DFT results

VNiTe$_{4}$ (space group P2$_{1}$/m, no. 11)
functional: PET-OMat-S (machine-learned potential)
min. optical phonon freq. at Γ (imag. as negative): 26.11 1/cm

GaAl$_{5}$N$_{6}$ (space group P31m, no. 157)
functional: SevenNet-l3i5 (machine-learned potential)
min. optical phonon freq. at Γ (imag. as negative): 200.6 1/cm

SnZnLi$_{3}$ (space group R3m, no. 160)
functional: SevenNet-0 (machine-learned potential)
min. optical phonon freq. at Γ (imag. as negative): 94.65 1/cm

InGa2Sb2Bi (space group P3m1)
functional: PET-OMAD-S (machine-learned potential)
min. optical phonon freq. at Γ (imag. as negative): 30.09 1/cm